Formula  Symmetry  Case  Theory  Result
DyCd₂  P6/mmm  -  PBEsol  electrical resistivity due to phonon scattering at 300 K along the least resistive direction 16.85 uOhm cm; maximum-to-minimum directional resistivity ratio 1.60; phonon-limited electrical resistivity at 77 K from the Ziman formula 4.96 uOhm cm; relative temperature coefficient of the electron-phonon resistivity, d(ln ρ)/dT, at 300 K 0.341 % per K; Drude scattering time τ at 300 K 7.7 fs; ħω_p (PBEsol) 5.31 eV
ScMg₈  Cmcm  spin-orbit: if heavy  r²SCAN  electrical resistivity due to phonon scattering at 300 K along the least resistive direction 15.40 uOhm cm; maximum-to-minimum directional resistivity ratio 1.13; phonon contribution to the resistivity at 77 K from Ziman's formula with the r2SCAN functional and any spin-orbit coupling (SOC) correction 2.14 uOhm cm; relative increase in electron-phonon resistivity with temperature at 300 K in r²SCAN (spin-orbit correction included, if any) 0.374 % per K; τ_Drude (300 K, r2SCAN, SOC-corrected where applicable) 17.8 fs; ωp (r2SCAN + SOC correction, if any) 4.09 eV
Ni4Zn3Si  P4/mmm  -  PBEsol  electrical resistivity due to phonon scattering at 300 K along the least resistive direction 7.14 uOhm cm; maximum-to-minimum directional resistivity ratio 1.29; phonon-limited electrical resistivity at 77 K from the Ziman formula 1.22 uOhm cm; relative temperature coefficient of the electron-phonon resistivity, d(ln ρ)/dT, at 300 K 0.369 % per K; Drude scattering time τ at 300 K 19.8 fs; ħω_p (PBEsol) 5.42 eV
ErNi₄P₂  P4₂/mnm  -  PBEsol  electrical resistivity due to phonon scattering at 300 K along the least resistive direction 27.80 uOhm cm; maximum-to-minimum directional resistivity ratio 1.84; phonon-limited electrical resistivity at 77 K from the Ziman formula 4.67 uOhm cm; relative temperature coefficient of the electron-phonon resistivity, d(ln ρ)/dT, at 300 K 0.387 % per K; Drude scattering time τ at 300 K 17.2 fs; ħω_p (PBEsol) 2.66 eV
Ti₆Si₂B  P6̄2m  -  r²SCAN  electrical resistivity due to phonon scattering at 300 K along the least resistive direction 13.04 uOhm cm
Ti₅O₂  C2/c  -  r²SCAN  electrical resistivity due to phonon scattering at 300 K along the least resistive direction 66.20 uOhm cm
Ta5SeS  I4mm  -  PBEsol  electrical resistivity due to phonon scattering at 300 K along the least resistive direction 23.24 uOhm cm; maximum-to-minimum directional resistivity ratio 2.46; phonon-limited electrical resistivity at 77 K from the Ziman formula 5.03 uOhm cm; relative temperature coefficient of the electron-phonon resistivity, d(ln ρ)/dT, at 300 K 0.357 % per K; Drude scattering time τ at 300 K 12.9 fs; ħω_p (PBEsol) 3.62 eV
Nb₈AlC₄  C2/m  -  r²SCAN  electrical resistivity due to phonon scattering at 300 K along the least resistive direction 54.56 uOhm cm
NdRe₂Ge₂  C2/m  -  PBEsol  electrical resistivity due to phonon scattering at 300 K along the least resistive direction 52.86 uOhm cm; maximum-to-minimum directional resistivity ratio 5.85; phonon-limited electrical resistivity at 77 K from the Ziman formula 13.00 uOhm cm; relative temperature coefficient of the electron-phonon resistivity, d(ln ρ)/dT, at 300 K 0.358 % per K; Drude scattering time τ at 300 K 11.8 fs; ħω_p (PBEsol) 2.33 eV
Hf₄SiC₂  Cmcm  -  r²SCAN  electrical resistivity due to phonon scattering at 300 K along the least resistive direction 24.00 uOhm cm
TbZrPt₆  P4/mmm  -  PBEsol  electrical resistivity due to phonon scattering at 300 K along the least resistive direction 10.64 uOhm cm; maximum-to-minimum directional resistivity ratio 1.02; phonon-limited electrical resistivity at 77 K from the Ziman formula 2.00 uOhm cm; relative temperature coefficient of the electron-phonon resistivity, d(ln ρ)/dT, at 300 K 0.350 % per K; Drude scattering time τ at 300 K 28.8 fs; ħω_p (PBEsol) 3.99 eV
C54 titanium digermanide  -  -  r²SCAN  electrical resistivity due to phonon scattering at 300 K along the least resistive direction 13.12 uOhm cm